Simulation summary

wurtzite GaN (P63mc), B on Ga's site next to Sc on Ga's site, charge +1, spin 1/2, about Cs symmetry, nucleus: Ga with 4 N at 1.92 to 2.03 Å, 5.22 Å from the atom with the most spin, mean of 2 alike
functional: DD-PBE0 on HSE06 geometries
remark: the isotropic part lacks core polarization
⁶⁹Ga isotropic hyperfine coupling: -10.1 MHz
dipolar hyperfine coupling T(⁶⁹Ga) (A∥ = A<sub>iso</sub> + 2T): 0.88 MHz

β-gallium sesquioxide (C2/m), (Ca<sub>Ga</sub> + V<sub>Ga</sub>) complex, charge -1, spin 1/2, on the Ga site with 4 O at a mean 1.84 Å and the Ga site with 6 O at a mean 2.00 Å, about C1 symmetry, nucleus: Ga with 4 O at 1.80 to 1.97 Å, 2.71 Å from the atom with the most spin
functional: r²SCAN on HSE06 geometries
remark: the isotropic part lacks core polarization; in a test radical the isotropic part was over 25% off the all-electron value
⁶⁹Ga isotropic hyperfine coupling: -55.9 MHz
dipolar hyperfine coupling T(⁶⁹Ga) (A∥ = A<sub>iso</sub> + 2T): -1.96 MHz

gallium monoarsenide (GaAs), (Ga<sub>As</sub> + V<sub>As</sub>) complex, charge +2, spin 1/2, about Cs symmetry, nucleus: Ga with 4 As at 2.45 to 2.47 Å, 6.15 Å from the atom with the most spin, mean of 2 alike
functional: PBEsol on HSE06 geometries
remark: probably depends on the cell's size; the isotropic part lacks core polarization
⁶⁹Ga isotropic hyperfine coupling: 20.7 MHz
dipolar hyperfine coupling T(⁶⁹Ga) (A∥ = A<sub>iso</sub> + 2T): 5.73 MHz

gallium monophosphide (GaP), (Si<sub>Ga</sub> + V<sub>P</sub>) complex, charge +1, spin 1/2, about Cs symmetry, nucleus: Ga with 4 P at 2.35 to 2.39 Å, 3.91 Å from the atom with the most spin, mean of 2 alike
functional: hybrid DFT (HSE06)
remark: this charge is never the stable one; the isotropic part lacks core polarization
⁶⁹Ga isotropic hyperfine coupling: 80.5 MHz
dipolar hyperfine coupling T(⁶⁹Ga) (A∥ = A<sub>iso</sub> + 2T): 7.27 MHz